According to LDA, Cs2YAsSe (P-6m2) ((0001) biaxial strain, ε = +2%) has an elastic strain energy of 7.499 meV atom⁻¹ and a half-trace of the in-plane stress tensor (compression negative) of 1.535 GPa. According to PBE, the calcium palladium oxide Ca4PdO6 (R-3c) ((0001) biaxial strain, ε = -2.4%) has a mh* (harmonic average over directions) of 1.898 m_e, an elastic strain energy of 9.983 meV atom⁻¹ and a half-trace of the in-plane stress tensor (compression negative) of -5.093 GPa.